Computed values

## inverse spinel Ga₂NiO₄ in No. 74, temperature: 300
r²SCAN+U+rVV10 results
four-phonon contribution to the total scattering rate of heat-carrying phonons at room temperature (BTE, r2SCAN+U): 3.1 %
Λ50 (r2SCAN+U phonon BTE, 300 K): 234.4 nm

## RbNiO2 in C2/m, temperature: 300
r²SCAN+U results
four-phonon contribution to the total scattering rate of heat-carrying phonons at room temperature (BTE, r2SCAN+U): 17.3 %
Λ50 (r2SCAN+U phonon BTE, 300 K): 8.5 nm

## W₃Ca₂O₈ in No. 8
r²SCAN+U results
four-phonon contribution to the total scattering rate of heat-carrying phonons at room temperature (BTE, r2SCAN+U): 2.6 %

## V₂Ti₅O₁₃ in No. 2, temperature: 300
r²SCAN+U results
four-phonon contribution to the total scattering rate of heat-carrying phonons at room temperature (BTE, r2SCAN+U): 7.7 %
Λ50 (r2SCAN+U phonon BTE, 300 K): 28.2 nm

## Fe₂Mn₃K₂O₁₀ in No. 12, temperature: 300
r²SCAN+U results
four-phonon contribution to the total scattering rate of heat-carrying phonons at room temperature (BTE, r2SCAN+U): 10.0 %
Λ50 (r2SCAN+U phonon BTE, 300 K): 22.4 nm

## MoO₂F in No. 87, temperature: 300
r²SCAN+U results
four-phonon contribution to the total scattering rate of heat-carrying phonons at room temperature (BTE, r2SCAN+U): 14.5 %
Λ50 (r2SCAN+U phonon BTE, 300 K): 24.9 nm

## Ta₃MgCu₄O₁₂ in No. 146, temperature: 300
r²SCAN+U results
four-phonon contribution to the total scattering rate of heat-carrying phonons at room temperature (BTE, r2SCAN+U): 8.6 %
Λ50 (r2SCAN+U phonon BTE, 300 K): 46.1 nm

## GaCo₄LiO₈ in No. 166
r²SCAN+U results
four-phonon contribution to the total scattering rate of heat-carrying phonons at room temperature (BTE, r2SCAN+U): 1.7 %

## VNa₂O₃ in No. 36, temperature: 300
r²SCAN+U results
four-phonon contribution to the total scattering rate of heat-carrying phonons at room temperature (BTE, r2SCAN+U): 17.4 %
Λ50 (r2SCAN+U phonon BTE, 300 K): 5.3 nm

## V₃Ni₂Pb₂AgO₁₂ in No. 142, temperature: 300
r²SCAN+U results
four-phonon contribution to the total scattering rate of heat-carrying phonons at room temperature (BTE, r2SCAN+U): 15.0 %
Λ50 (r2SCAN+U phonon BTE, 300 K): 9.6 nm

## Mg11NiO12 in P4/mmm, temperature: 300, grain: 20
r²SCAN+U results
four-phonon contribution to the total scattering rate of heat-carrying phonons at room temperature (BTE, r2SCAN+U): 7.0 %
Λ50 (r2SCAN+U phonon BTE, 300 K): 38.6 nm

## Zn10Ni3O16 in C2/m, temperature: 300
r²SCAN+U results
four-phonon contribution to the total scattering rate of heat-carrying phonons at room temperature (BTE, r2SCAN+U): 18.1 %
Λ50 (r2SCAN+U phonon BTE, 300 K): 26.1 nm

## MoInO₃ in No. 161, temperature: 300
r²SCAN+U results
four-phonon contribution to the total scattering rate of heat-carrying phonons at room temperature (BTE, r2SCAN+U): 3.5 %
Λ50 (r2SCAN+U phonon BTE, 300 K): 134.2 nm

## NiMgO₂ in No. 166, temperature: 300, grain: 20
r²SCAN+U results
four-phonon contribution to the total scattering rate of heat-carrying phonons at room temperature (BTE, r2SCAN+U): 6.0 %
Λ50 (r2SCAN+U phonon BTE, 300 K): 44.0 nm

## La2Cu2O5 in Pnma, temperature: 300
r²SCAN+U results
four-phonon contribution to the total scattering rate of heat-carrying phonons at room temperature (BTE, r2SCAN+U): 7.5 %
Λ50 (r2SCAN+U phonon BTE, 300 K): 20.9 nm

## Mn₂CoCsO₆ in No. 193, temperature: 300
r²SCAN+U results
four-phonon contribution to the total scattering rate of heat-carrying phonons at room temperature (BTE, r2SCAN+U): 5.7 %
Λ50 (r2SCAN+U phonon BTE, 300 K): 44.9 nm